crystal & space group & system & functional & remark & isotropic ¹H hyperfine coupling a [MHz] & axial ¹H hyperfine coupling b (A∥ = a + 2b) [MHz] & net spin on the atom (in its Voronoi cell) [electrons] & net s spin on the atom (in its PAW sphere) [electrons] \\
\hline
hafnium zirconate (HfZrO$_4$) & Pc & defect pair of the H interstitial and a substitutional La impurity at the Zr site (H$_{\mathrm{i}}$–La$_{\mathrm{Zr}}$), polar orthorhombic phase, Hf and Zr in alternate (001) planes, charge -1, spin 1/2, about C1 symmetry, nucleus: H with 1 O at 0.97 Å, 1 Hf at 2.36 Å, 1 Zr at 2.43 Å and 1 La at 2.94 Å, part of the defect, 2.43 Å from the atom with the most spin & HSE06 & this charge is never the stable one & 4.85 & 2.47 & 0.006 & 0.001 \\